Computed values

[r2SCAN on r2SCAN+rVV10 geometries] vacuum-separated ZrO2 (010) slab containing 6 cation layers and constructed from the monoclinic structure (space group P21/c), 1×2 surface cell, no adsorbates (remark: not checked against measurements): surface energy per unit area (mean of both faces) = 1.4 J m⁻², E − E(bulk monoclinic P21/c) = 386.7 meV per cation, absolute difference in E_vac between the top and bottom surfaces = 0.00 eV
[r2SCAN+rVV10] t-HfO2 (112) slab in vacuum (P42/nmc, 8 cation layers), indexing cell: 3.6 × 3.6 × 5.2 Å, surface substitution: O → 2 F, count on each face: 2 per 36 Å² cell (remark: not checked against measurements; it may have no barrier to the lower form; only metastable): surface energy per unit area (mean of both faces, relative to the crystal and free HF and H2O at 0 K) = -0.5 J m⁻², relative energy ΔE with the bulk m-phase (P21/c) and isolated HF and H2O at 0 K as reference states = -6.8 meV per cation, substitution energy per O replaced with 2 F, relative to the clean slab, with HF as reactant and H2O as by-product (negative if exothermic) = -2.907 eV, ΔE above the lowest-energy configuration found for the same film = 34 meV per cation, absolute difference in E_vac between the top and bottom surfaces = 0.03 eV, IP − IP_bare (each from the bulk valence band edge and averaged over both faces) = 3.29 eV
[LDA on r2SCAN+rVV10 geometries] vacuum-separated Hf0.5Zr0.5O2 (010) slab containing 6 cation planes and constructed from the antipolar orthorhombic structure (space group Pbca), indexing cell: 10.0 × 5.2 × 5.1 Å, cation order: alternating Hf/Zr planes, H2O coverage: 5 per 51 Å² cell on each face (remark: the same calculation in r2SCAN+rVV10 missed its lab check): surface energy per unit area (mean of both faces, relative to the crystal and free H2O at 0 K) = -0.7 J m⁻², ΔE_ads per H2O vs. the bare slab (exothermic if negative) = -1.668 eV